DFT results

W$_{3}$Mo$_{3}$Pt$_{2}$ (P4mm, tetragonal) by HSE => density of states within about 0.4 eV of the Fermi energy 0.630 states/eV per atom
rhombohedral MoB$_{2}$, Br replacing B (site 1 of 2), 1/16 substitution by r2SCAN+SOC => density of states within about 0.4 eV of the Fermi energy 0.268 states/eV per atom
LaWB$_{4}$ (Cmmm, orthorhombic) by r²SCAN => density of states within about 0.4 eV of the Fermi energy 0.093 states/eV per atom
orthorhombic PtSi (Pnma, orthorhombic) by WC => density of states within about 0.4 eV of the Fermi energy 0.254 states/eV per atom
YHfSb (P4/nmm), neutral H interstitial, 24-atom cell by LDA => density of states within about 0.4 eV of the Fermi energy 0.743 states/eV per atom
MgSc$_{4}$Ag$_{5}$ (P4/mmm, tetragonal), neutral Ag vacancy defect (site 3 of 3), calculated in a cell of 40 atoms by r²SCAN => density of states within about 0.4 eV of the Fermi energy 0.776 states/eV per atom
Sr$_{6}$Y$_{3}$CdAg$_{5}$ (Cmmm, orthorhombic), near configuration by HSE12s => density of states within about 0.4 eV of the Fermi energy 0.775 states/eV per atom
MnFeGe (Pmmn), Co substituting for Fe, 1 in 8 by GGA-PBEsol => density of states within about 0.4 eV of the Fermi energy 0.665 states/eV per atom, spin polarization around the Fermi energy -36.93 %, net magnetic moment of the simulation cell (spin only) 37.05 Bohr magnetons, largest atomic spin magnetic moment 2.704 Bohr magnetons
IrNi$_{2}$RuCu$_{2}$ (C2/m, monoclinic) by HSE => density of states within about 0.4 eV of the Fermi energy 0.637 states/eV per atom, mixing energy relative to IrNi$_{3}$Cu$_{2}$ and IrRu$_{3}$Cu$_{2}$ in the P-3m1 structure 164.7 meV per atom
L10 VIr (P4/mmm, tetragonal) by HISS => density of states within about 0.4 eV of the Fermi energy 0.719 states/eV per atom
Zr$_{2}$TiGe$_{2}$ (P4/mbm, tetragonal) by WC => density of states within about 0.4 eV of the Fermi energy 0.854 states/eV per atom
Ti$_{2}$Mo$_{2}$C$_{3}$ (R-3m, rhombohedral), B replacing C (next to 6 Ti), 1/12 substitution by r²SCAN => density of states within about 0.4 eV of the Fermi energy 0.312 states/eV per atom
NbO-type MoN, neutral N vacancy defect, calculated in a cell of 24 atoms by HSE => density of states within about 0.4 eV of the Fermi energy 0.330 states/eV per atom
BaZn$_{2}$Si$_{2}$ (I4/mmm, tetragonal), neutral Ba vacancy defect, calculated in a cell of 25 atoms by r²SCAN => density of states within about 0.4 eV of the Fermi energy 0.250 states/eV per atom
Mg$_{4}$CuGa (I422, tetragonal), In replacing Mg, 1/16 substitution by rev-vdW-DF2 => density of states within about 0.4 eV of the Fermi energy 0.378 states/eV per atom
ZrFeNi4 (F-43m) by r²SCAN => density of states within about 0.4 eV of the Fermi energy 0.888 states/eV per atom, spin polarization around the Fermi energy -57.30 %, largest atomic spin magnetic moment 3.192 Bohr magnetons
B2 CoGa (Pm-3m) by GGA-PBEsol => density of states within about 0.4 eV of the Fermi energy 0.624 states/eV per atom
RbWCl6 (R-3m) by LDA (remark: doubtful: the cells may be in different spin or electronic states, so their differences needn't come from the stated change) => density of states within about 0.4 eV of the Fermi energy 0.874 states/eV per atom
Cu$_{8}$Al$_{3}$ (C2/m, monoclinic) by HSE => density of states within about 0.4 eV of the Fermi energy 0.214 states/eV per atom
Hf$_{3}$TiTa$_{4}$Cr$_{4}$ (P2/m, monoclinic) by r2SCAN+rVV10 => density of states within about 0.4 eV of the Fermi energy 0.944 states/eV per atom
alpha-Ti$_{3}$AlC$_{2}$, Sb replacing Al, 1/8 substitution by r2SCAN+rVV10 => density of states within about 0.4 eV of the Fermi energy 0.290 states/eV per atom
Cu3Au-type VIr$_{3}$ by HSE => density of states within about 0.4 eV of the Fermi energy 0.364 states/eV per atom
CaPd$_{6}$Cu$_{6}$ (C2/m, monoclinic), neutral Pd-on-Cu antisite (site 2 of 2), calculated in a cell of 26 atoms by GGA-PBEsol (remark: doubtful: the average over energy may be far from the value at the Fermi level itself, and can even change the other way) => density of states within about 0.4 eV of the Fermi energy 0.532 states/eV per atom
LaPtPdIn (R3m) by GGA-PBEsol => density of states within about 0.4 eV of the Fermi energy 0.497 states/eV per atom
InAl$_{3}$B$_{4}$As$_{8}$ (Cm, monoclinic) by r2SCAN+SOC => density of states within about 0.4 eV of the Fermi energy 0.055 states/eV per atom
Cu3Au-type TiPt$_{3}$, Mo replacing Ti, 1/8 substitution by GGA-PBEsol => density of states within about 0.4 eV of the Fermi energy 0.834 states/eV per atom, spin polarization around the Fermi energy 11.21 %, net magnetic moment of the simulation cell (spin only) 1.81 Bohr magnetons, largest atomic spin magnetic moment 0.899 Bohr magnetons
La$_{5}$Ge$_{2}$Sb (Fmmm, orthorhombic) by SOGGA => density of states within about 0.4 eV of the Fermi energy 1.185 states/eV per atom
GeSiC (P-3m1, trigonal) by vdW-DF-cx => density of states within about 0.4 eV of the Fermi energy 0.105 states/eV per atom
W3CrCN3 (P3m1) by vdW-DF-cx => density of states within about 0.4 eV of the Fermi energy 0.528 states/eV per atom
HfTa$_{2}$N (P4/nmm, tetragonal) by LDA => density of states within about 0.4 eV of the Fermi energy 0.681 states/eV per atom
Si$_{7}$C$_{5}$ (Pm, monoclinic), neutral Si vacancy defect (site 7 of 7), calculated in a cell of 24 atoms by r²SCAN => density of states within about 0.4 eV of the Fermi energy 0.142 states/eV per atom
PdAuNiSn$_{2}$ (P3m1, trigonal), Bi replacing Sn (next to 3 Ni and 3 Pd), 1/12 substitution by HSEsol => density of states within about 0.4 eV of the Fermi energy 0.260 states/eV per atom